With LAK on r2SCAN geometries, we obtain for an O atom (bonded to 2 In and 1 Zn; 2.88 Å from the defect) at interstitial H (charge +1; as a hydroxyl; nearest metals Zn at 2.5 Å, Zn at 2.5 Å, In at 2.8 Å, Zn at 3.4 Å and In at 3.5 Å) in InGaZnO₄ (amorphous, low density, 5.53 g/cm³) (remark: such values missed their lab check; a learned potential made the glass) a NQCC C_Q for ¹⁷O of 4.55 MHz.
With LAK on r2SCAN geometries, we obtain for an O atom (bonded to 3 In; to 4 In without the defect; 3.98 Å from the defect) at an O vacancy (charge +2; the missing O was bonded to 3 In; nearest metals In at 2.1 Å, In at 2.5 Å, In at 3.3 Å, In at 3.4 Å and In at 3.5 Å) in amorphous In2O3 (remark: such values missed their lab check; a learned potential made the glass; includes a lasting rearrangement of the glass; the sign means little, as η is near 1) a NQCC C_Q for ¹⁷O of -2.50 MHz.
With HSE06 on r2SCAN geometries, we obtain for an O atom (bonded to 1 In and 3 Zn; 3.02 Å from the defect) at interstitial H (charge -1; as a hydroxyl; nearest metals Zn at 2.5 Å, In at 2.6 Å, Zn at 2.6 Å, Zn at 2.9 Å and Zn at 3.0 Å) in amorphous indium gallium zinc oxide with an atomic ratio of In:Ga:Zn = 1:1:2 (remark: such values missed their lab check; a learned potential made the glass; it may ionize in a larger cell; metals trap two of the electrons, and in HSE06 such forms are almost never as stable as charge +1; includes a lasting rearrangement of the glass) a NQCC C_Q for ¹⁷O of -5.30 MHz.
With r²SCAN, we obtain for an O atom (bonded to 3 In; 3.65 Å from the defect) at an O vacancy (charge +2; the missing O was bonded to 1 In, 1 Ga and 1 Zn; nearest metals Zn at 2.1 Å, Ga at 2.4 Å, In at 2.5 Å, In at 3.0 Å and Zn at 3.0 Å) in amorphous indium gallium zinc oxide with an atomic ratio of In:Ga:Zn = 4:2:3 (remark: such values missed their lab check; a learned potential made the glass) a NQCC C_Q for ¹⁷O of 4.22 MHz and a quadrupolar asymmetry of 0.20.
Calculations on an O atom (bonded to 1 In and 3 Zn; 3.73 Å from the defect) at interstitial H (charge +1; as a hydroxyl; nearest metals Ga at 2.3 Å, Zn at 2.5 Å, In at 2.5 Å, Ga at 2.6 Å and Zn at 2.9 Å) in amorphous indium gallium zinc oxide with an atomic ratio of In:Ga:Zn = 2:1:2 with LAK on r2SCAN geometries (remark: such values missed their lab check; a learned potential made the glass) yield a NQCC C_Q for ¹⁷O of 1.46 MHz.
With LAK on r2SCAN geometries, we obtain for an O atom (bonded to 1 Ga and 2 Zn; to 1 Ga and 3 Zn without the defect; 2.38 Å from the defect) at an O vacancy (charge 0; the missing O was bonded to 2 Ga and 2 Zn; nearest metals Ga at 1.4 Å, Ga at 1.6 Å, Zn at 2.1 Å, Zn at 2.5 Å and Zn at 3.3 Å) in amorphous indium gallium zinc oxide with an atomic ratio of In:Ga:Zn = 1:3:6 (remark: such values missed their lab check; a learned potential made the glass) a NQCC C_Q for ¹⁷O of -1.86 MHz.
With r²SCAN, we obtain for an O atom (bonded to 1 Ga and 2 Zn; 1.62 Å from the defect) at interstitial H (charge +1; as a hydroxyl; nearest metals Ga at 2.5 Å, Zn at 2.6 Å, Zn at 2.6 Å, Zn at 2.7 Å and Zn at 2.7 Å) in amorphous indium gallium zinc oxide with an atomic ratio of In:Ga:Zn = 1:3:2 (remark: such values missed their lab check; a learned potential made the glass) a NQCC C_Q for ¹⁷O of 3.15 MHz and a quadrupolar asymmetry of 0.81.
Calculations on an O atom (bonded to 2 In and 2 Zn; 3.50 Å from the defect) at an O vacancy (charge +2; the missing O was bonded to 1 In and 3 Zn; nearest metals Zn at 1.8 Å, Zn at 2.4 Å, Zn at 2.5 Å, Zn at 2.9 Å and In at 3.2 Å) in amorphous indium gallium zinc oxide with an atomic ratio of In:Ga:Zn = 5:1:6 with HSE06 on r2SCAN geometries (remark: such values missed their lab check; a learned potential made the glass) yield a NQCC C_Q for ¹⁷O of 3.45 MHz.
With r2SCAN with semicore states, we obtain for an O atom (bonded to 2 In and 2 Zn at 1.90 to 2.32 Å) in amorphous In-Ga-Zn oxide (In:Ga:Zn = 10:1:1) (defect-free, quenched sample 1) (remark: such values missed their lab check; a learned potential made the glass) a NQCC C_Q for ¹⁷O of 1.97 MHz.
Calculations on an O atom (bonded to 1 In and 2 Ga at 1.84 to 2.25 Å) in amorphous indium gallium zinc oxide with an atomic ratio of In:Ga:Zn = 1:4:1 (quenched sample no. 2, free of defects) with HSE06 on r2SCAN geometries (remark: such values missed their lab check; a learned potential made the glass) yield a NQCC C_Q for ¹⁷O of -5.51 MHz.
With LAK on r2SCAN geometries, we obtain for an O atom (bonded to 3 In; 3.05 Å from the defect) at interstitial H (charge -1; as H on metal; nearest metals In at 1.9 Å, In at 2.0 Å, In at 2.7 Å, Zn at 2.9 Å and In at 3.2 Å) in amorphous In-Ga-Zn oxide (In:Ga:Zn = 3:1:1) (remark: such values missed their lab check; a learned potential made the glass; usually not the lowest form at this charge; includes a lasting rearrangement of the glass) a NQCC C_Q for ¹⁷O of 4.96 MHz.
With LAK on r2SCAN geometries, we obtain for an O atom (bonded to 2 Ga and 1 Zn; 2.53 Å from the defect) at an O vacancy (charge 0; the missing O was bonded to 2 Ga and 1 Zn; nearest metals Ga at 1.6 Å, Ga at 1.8 Å, Zn at 2.5 Å, Ga at 3.0 Å and Ga at 3.3 Å) in amorphous GaZnO_x (Ga/Zn = 5/1) (remark: such values missed their lab check; a learned potential made the glass) a NQCC C_Q for ¹⁷O of 5.51 MHz.
With LAK on r2SCAN geometries, we obtain for an O atom (bonded to 4 In; 2.85 Å from the defect) at an O vacancy (charge +2; the missing O was bonded to 2 In and 1 Zn; nearest metals Zn at 2.0 Å, In at 2.4 Å, In at 2.5 Å, In at 3.4 Å and In at 3.5 Å) in amorphous In-Ga-Zn oxide (In:Ga:Zn = 5:1:3) (remark: such values missed their lab check; a learned potential made the glass) a NQCC C_Q for ¹⁷O of -2.55 MHz.
Calculations on an O atom (bonded to 2 In and 1 Zn at 1.91 to 2.14 Å) in amorphous indium gallium zinc oxide with an atomic ratio of In:Ga:Zn = 2:2:1 (quenched sample no. 7, free of defects) with r²SCAN (remark: such values missed their lab check; a learned potential made the glass) yield a NQCC C_Q for ¹⁷O of 3.08 MHz and a quadrupolar asymmetry of 0.52.
Calculations on an O atom (bonded to 2 Ga and 1 Zn; 3.79 Å from the defect) at interstitial H (charge +1; as a hydroxyl; nearest metals Zn at 2.3 Å, Ga at 2.4 Å, Zn at 2.6 Å, Zn at 2.8 Å and Ga at 3.1 Å) in amorphous GaZnO_x (Ga/Zn = 2/1) with HSE06 on r2SCAN geometries (remark: such values missed their lab check; a learned potential made the glass) yield a NQCC C_Q for ¹⁷O of 4.19 MHz.
Calculations on an O atom (bonded to 2 In and 2 Ga; 3.47 Å from the defect) at an O vacancy holding one H (charge -1; as H on metal; the missing O was bonded to 1 In, 2 Ga and 1 Zn; nearest metals Ga at 1.8 Å, In at 2.0 Å, In at 2.2 Å, Zn at 2.5 Å and In at 3.2 Å) in amorphous indium gallium zinc oxide with an atomic ratio of In:Ga:Zn = 1:2:1 with r²SCAN (remark: such values missed their lab check; a learned potential made the glass; the structure isn't a minimum in HSE06; metals trap two of the electrons, and in HSE06 such forms are almost never as stable as charge +1; the sign means little, as η is near 1) yield a NQCC C_Q for ¹⁷O of 2.82 MHz and a quadrupolar asymmetry of 0.92.